Compound & Space group & System & Theory & Result \\
\hline
Co3Cu3S8 & R-3m & neutral Co vacancy, 28-atom cell & PBEsol+DMFT & maximum PM-phase persistent d-shell moment 0.139 μ_B; largest instantaneous d-electron local moment 1.363 μ_B \\
Ti$_{2}$WGe$_{2}$ & P4/mbm, #127 & - & r2SCAN-L & DOS within ~0.4 eV of E$_{F}$ 0.442 states/eV per atom \\